At the PET-OMat-S (machine-learned potential) level, chalcopyrite ZnSiSb<sub>2</sub> shows a G<sub>Hill</sub> of 30.97 GPa, an E<sub>Hill</sub> of 76.89 GPa, an elastic stiffness coefficient c<sub>11</sub> of 78.08 GPa, an elastic stiffness coefficient c<sub>12</sub> of 34.56 GPa, an elastic stiffness coefficient c<sub>13</sub> of 35.61 GPa and an elastic stiffness coefficient c<sub>33</sub> of 78.51 GPa. At the hybrid DFT (HSE06) level, KBaSb (space group P6<sub>3</sub>/mmc, No. 194) shows a G<sub>Hill</sub> of 13.69 GPa, an E<sub>Hill</sub> of 34.50 GPa, an elastic stiffness coefficient c<sub>11</sub> of 43.21 GPa, an elastic stiffness coefficient c<sub>12</sub> of 24.44 GPa, an elastic stiffness coefficient c<sub>13</sub> of 9.86 GPa and an elastic stiffness coefficient c<sub>33</sub> of 43.12 GPa. According to PET-MAD-S 1.6 (machine-learned potential), Ta<sub>4</sub>WRu<sub>3</sub> (space group P4/mmm, No. 123) has a G<sub>Hill</sub> of 77.29 GPa, an E<sub>Hill</sub> of 205.4 GPa, an elastic stiffness coefficient c<sub>11</sub> of 281.2 GPa, an elastic stiffness coefficient c<sub>12</sub> of 172.3 GPa, an elastic stiffness coefficient c<sub>13</sub> of 147.9 GPa and an elastic stiffness coefficient c<sub>33</sub> of 297.2 GPa. According to SevenNet-l3i5 (machine-learned potential), Ni<sub>8</sub>N (space group Fm-3m, No. 225) has a G<sub>Hill</sub> of 62.60 GPa, an E<sub>Hill</sub> of 173.8 GPa, an elastic stiffness coefficient c<sub>11</sub> of 340.7 GPa, an elastic stiffness coefficient c<sub>12</sub> of 218.4 GPa, an elastic stiffness coefficient c<sub>44</sub> of 63.59 GPa and a maximum zone-centre vibrational frequency of the computational cell of 625.0 cm⁻¹. At the PET-OMat-S (machine-learned potential) level, Fe6AlGa (space group Pmmn) (2 + 2 superlattice) shows a G<sub>Hill</sub> of 43.01 GPa, an E<sub>Hill</sub> of 115.0 GPa, a VRH Poisson's ratio of 0.338, an aggregate compressional wave velocity V<sub>P</sub> of 4.807 km s⁻¹, an aggregate shear-wave velocity V<sub>S</sub> of 2.381 km s⁻¹ and a Debye temperature (elastic) of 349.4 K. At the DFT (PBEsol) level, TaFe4Zn (space group F-43m) shows a G<sub>Hill</sub> of 104.6 GPa, an E<sub>Hill</sub> of 270.8 GPa, an elastic stiffness coefficient c<sub>11</sub> of 340.4 GPa, an elastic stiffness coefficient c<sub>12</sub> of 159.0 GPa, an elastic stiffness coefficient c<sub>44</sub> of 115.1 GPa and a VRH Poisson's ratio of 0.294. At the PET-OMAD-S (machine-learned potential) level, Ir<sub>2</sub>SiGeP<sub>2</sub> (space group Pm, No. 6) (1 + 1 superlattice) shows a G<sub>Hill</sub> of 107.4 GPa, an E<sub>Hill</sub> of 269.4 GPa, a maximum zone-centre vibrational frequency of the computational cell of 488.1 cm⁻¹, a VRH Poisson's ratio of 0.255, an aggregate compressional wave velocity V<sub>P</sub> of 5.735 km s⁻¹ and an aggregate shear-wave velocity V<sub>S</sub> of 3.291 km s⁻¹. At the SevenNet-0+D3(BJ) (machine-learned potential) level, silver gallium disulfide (space group P-4m2, No. 115) shows a G<sub>Hill</sub> of 17.50 GPa, an E<sub>Hill</sub> of 48.18 GPa, an elastic stiffness coefficient c<sub>11</sub> of 99.64 GPa, an elastic stiffness coefficient c<sub>12</sub> of 32.52 GPa, an elastic stiffness coefficient c<sub>13</sub> of 58.29 GPa and an elastic stiffness coefficient c<sub>33</sub> of 93.16 GPa. When AgGaS2 (I-42d) is measured, the shear modulus is 19 GPa and the Young's modulus is 52 GPa.